Simulation summary

monoclinic ordered Mg0.5Hg0.5I2 [P21/m] by PBE+D3(BJ) (remark: without LO-TO splitting) -> highest-frequency Γ mode without LO–TO splitting 296 cm^-1
tetragonal HfTi2N3 [I4/mmm], (110) face, slab thickness = 8.7 Å by DFT (PBEsol) -> electron work function 2.54 eV
monoclinic Bi3SbTe6 [Cm], freestanding sheet, 2 layers thick by PBE+D3(BJ) (remark: doubtful) -> ionization potential 4.93 eV
orthorhombic In3AlSb3P [Pmm2] by WC (remark: doubtful: it includes the strain energy of another functional's geometry) -> ΔH_mix relative to In3AlP4 (Pmm2) and In3AlSb4 (Pmm2) 31.71 meV/atom
In4TeSeS2 [Cm], sheet, 1 layer by r2SCAN+D3(BJ) -> cleavage energy 0.23 J m-2
alpha-GeSe, freestanding sheet, 2 layers thick by rev-vdW-DF2 -> nearest-neighbor distance averaged over all atoms 2.558 Å, vertical height h between the lowest and highest atoms 8.144 Å, average layer-to-layer distance 5.552 Å
monoclinic HfO2 [P21/c], (001) surface, 7.8 Å film by PW91 -> ionization potential 7.05 eV
CsCl-type TiRu, (110) face, slab thickness = 12.9 Å by DFT (PBE) (remark: doubtful: it includes the strain energy of another functional's geometry) -> surface energy σ 2.56 J m-2